Computed values

[rVV10] CaIrO3 (space group Cmcm), Se substituting for O (4-fold site), 1 in 18 (remark: doubtful: it includes the strain energy of another functional's geometry): ΔE_sub = 4.79 eV
[DFT-PBEsol] rhombohedral Cu2RhBa (space group R3m), Sr on the Ba site (Sr_Ba), 1 in 8: ΔE_sub = -0.02 eV